Calculated properties

formula  system  method  remark  result
amorphous SiO2 of low density  one Ar atom, at one cell's bottleneck, in a ring of 9 Si and 9 O atoms, centred 2.61 Å from the nearest atom of the undisturbed glass, closest contact Ar to O 2.83 Å, at the transition state  r2SCAN+rVV10  the glass is a bond-switching model  harmonic wavenumber of the guest with the glass held still (highest mode) 170 cm-1; harmonic wavenumber of the guest with the glass held still (2nd highest mode) 40 cm-1
OSG network (SiCOH) of composition Si30C10O55H30 with a third as many CH3 groups as silicon atoms  one H2O molecule, at one cell's bottleneck, centred 1.13 Å from the nearest atom of the undisturbed glass, closest contact H to O 1.84 Å, at the transition state  r2SCAN+rVV10  the glass is a bond-switching model  harmonic wavenumber of the guest with the glass held still (highest mode) 3820 cm-1; harmonic wavenumber of the guest with the glass held still (2nd highest mode) 3640 cm-1; harmonic wavenumber of the guest with the glass held still (3rd highest mode) 1620 cm-1; harmonic wavenumber of the guest with the glass held still (4th highest mode) 650 cm-1; harmonic wavenumber of the guest with the glass held still (5th highest mode) 340 cm-1; harmonic wavenumber of the guest with the glass held still (6th highest mode) 290 cm-1
hydrogenated amorphous SiCN with 21 atomic percent hydrogen (simulated as Si46N32C26H28)  one CH4 molecule, at one cell's bottleneck, in a ring of 10 Si, 4 C and 6 N atoms, centred 1.18 Å from the nearest atom of the undisturbed glass, closest contact H to H 1.65 Å, at the transition state  r2SCAN+rVV10  the glass is a bond-switching model; for the intact gas, which may also react with the glass  harmonic wavenumber of the guest with the glass held still (7th highest mode) 1380 cm-1; harmonic wavenumber of the guest with the glass held still (8th highest mode) 1340 cm-1; harmonic wavenumber of the guest with the glass held still (9th highest mode) 1320 cm-1; harmonic wavenumber of the guest with the glass held still (10th highest mode) 720 cm-1; harmonic wavenumber of the guest with the glass held still (11th highest mode) 520 cm-1; harmonic wavenumber of the guest with the glass held still (12th highest mode) 440 cm-1
amorphous SiO2 (OH/Si = 1/6, modeled as Si36O75H6)  one CH4 molecule, at one cell's bottleneck, in a ring of 10 Si and 10 O atoms, centred 0.72 Å from the nearest atom of the undisturbed glass, closest contact H to H 1.77 Å, at the transition state  r2SCAN+rVV10  the glass is a bond-switching model  harmonic wavenumber of the guest with the glass held still (7th highest mode) 1370 cm-1; harmonic wavenumber of the guest with the glass held still (8th highest mode) 1350 cm-1; harmonic wavenumber of the guest with the glass held still (9th highest mode) 1330 cm-1; harmonic wavenumber of the guest with the glass held still (10th highest mode) 490 cm-1; harmonic wavenumber of the guest with the glass held still (11th highest mode) 420 cm-1; harmonic wavenumber of the guest with the glass held still (12th highest mode) 330 cm-1